| Crystal | Symmetry | Functional | Lowest optical phonon at the zone centre (negative if imaginary) [cm⁻¹] |
|---|---|---|---|
| ScAuNiGa | No. 186 | PET-OMat-S (machine-learned potential) | 67.77 |
| MgLi2SiS4 | No. 121 | MACE-MPA-0 (machine-learned potential) | 122.1 |